When an O atom (bonded to 2 Ga and 1 Zn; 3.16 Å from the defect) at interstitial H (charge -1; as H on metal; nearest metals Zn at 1.7 Å, In at 1.9 Å, Zn at 3.0 Å, Ga at 3.3 Å and Ga at 3.5 Å) in low-density amorphous structure of InGaZnO₄ at 5.53 grams per cubic centimetre is calculated with LAK on r2SCAN geometries (remark: such values missed their lab check; a learned potential made the glass; usually not the lowest form at this charge), the quadrupole coupling C_Q of ¹⁷O is 4.35 MHz.